Simulation summary

* a-HfO2 (6.7 OH/nm²), BCl3 adsorbed, 1.19 nm² periodic slab model: r²SCAN+rVV10 (remark: includes a surface proton's move; one patch of a glass that a learned potential made) nearest-neighbor distance from the molecule's B to surface O 1.40 Å, nearest-neighbor distance from the molecule's Cl to surface Hf 2.83 Å, nearest-neighbor distance from the molecule's Cl to surface H 2.05 Å, percentage elongation of the most stretched B-Cl bond of the adsorbate 13 %, Q_Bader(adsorbate) 0.00 e